First-principles data

Q: What does GGA-PBE give for carbon on the nitrogen site (C_N) (site 1 of 2) in wurtzite-derived magnesium germanium nitride (1 in 16)?
A: The net μ_spin per cell is 1 μB and the largest local spin magnetic moment μ_spin is 0.652 μB.

Q: What does rev-vdW-DF2 give for carbon on the boron site (C_B) in BGaS2 [P-6m2, #187] (under -1.2% of biaxial strain in the (0001) plane (on the ordered crystal's own axes), 12.5% C) (remark: doubtful: the moment doesn't fit the electron count, so bands are partly filled on this k-mesh)?
A: The net μ_spin per cell is 0.875 μB and the largest local spin magnetic moment μ_spin is 0.262 μB.

Task: estimate the GGA-PBE result for a neutral missing indium atom (v_In) in cubic spinel cadmium indate (28-atom cell).
Answer: net μ_spin per cell 3 μB and largest local spin magnetic moment μ_spin 0.374 μB

Task: estimate the GGA-PBE result for chromium on the nickel site (Cr_Ni) (site 3 of 3) in Ni3Pd3Rb4S8 [C2, #5] (1 in 6).
Answer: net μ_spin per cell 4 μB and largest local spin magnetic moment μ_spin 3.093 μB

Q: What does GGA-PBEsol give for gallium on the titanium site (Ga_Ti) in HfO9Sr3Ti2 [Cmmm, #65] (1 in 4) (remark: doubtful: the moment doesn't fit the electron count, so bands are partly filled on this k-mesh)?
A: The net μ_spin per cell is 0.545 μB and the largest local spin magnetic moment μ_spin is 0.043 μB.

Q: What does GGA-PBEsol give for a neutral O vacancy (next to 1 Mo) in MoWO6 [P4mm] (32-atom cell)?
A: The net μ_spin per cell is 0.000 μB and the largest local spin magnetic moment μ_spin is 0.000 μB.

Q: What does HSE give for As substituting for S (site 1 of 3) in HfZrS3Se [P3m1] (1 in 12) (remark: doubtful)?
A: The net μ_spin per cell is 0.500 μB and the largest local spin magnetic moment μ_spin is 0.148 μB.

Q: What does GGA-PBEsol give for a neutral Li interstitial in Li2IrReO6 [R3] (40-atom cell) (remark: doubtful)?
A: The net μ_spin per cell is 0.342 μB and the largest local spin magnetic moment μ_spin is 0.056 μB.

Task: estimate the GGA-PBE result for tantalum on the titanium site (Ta_Ti) in tetragonal perovskite lead titanate (25% Ta) (remark: doubtful).
Answer: net μ_spin per cell 0.156 μB and largest local spin magnetic moment μ_spin 0.049 μB

Q: What does PBE+D3(BJ) give for Se substituting for Cl in Sr2H2ClBr [P4mm] (1 in 4)?
A: The net μ_spin per cell is 0.926 μB and the largest local spin magnetic moment μ_spin is 0.514 μB.

Task: estimate the GGA-PBEsol result for zinc on the lithium site (Zn_Li) (site 1 of 2) in ordered Li0.8Na0.2F [I4/mmm, #139] (1 in 20).
Answer: net μ_spin per cell 1 μB and largest local spin magnetic moment μ_spin 0.170 μB

Task: estimate the r²SCAN+rVV10 result for a neutral missing zinc atom (v_Zn) in ZnSiO3 (zinc metasilicate) [C2/m, #12] (30-atom cell).
Answer: net μ_spin per cell 2 μB and largest local spin magnetic moment μ_spin 0.300 μB

Task: estimate the r²SCAN+D3(BJ) result for a neutral missing nitrogen atom (v_N) (site 2 of 4) in Al2GaN6Sc3 [R3, #146] (24-atom cell).
Answer: net μ_spin per cell 1 μB and largest local spin magnetic moment μ_spin 0.076 μB

Task: estimate the GGA-PBE result for nickel on the zinc site (Ni_Zn) (site 2 of 2) in ordered Mg0.25Zn0.75O [P-4m2, #115] (1 in 12).
Answer: net μ_spin per cell 2.032 μB and largest local spin magnetic moment μ_spin 1.544 μB

Q: What does AM05 give for a neutral missing copper atom (v_Cu) (site 1 of 2) in Cu2LiNaO4 [P-1, #2] (24-atom cell)?
A: The net μ_spin per cell is 3 μB and the largest local spin magnetic moment μ_spin is 0.551 μB.

Task: estimate the GGA-PBE result for a neutral missing sulfur atom (v_S) (site 2 of 3) in ordered ZrS1.5Se0.5 [P-3m1, #164] (36-atom cell) (remark: doubtful: the moment doesn't fit the electron count, so bands are partly filled on this k-mesh).
Answer: net μ_spin per cell 1.47 μB and largest local spin magnetic moment μ_spin 0.345 μB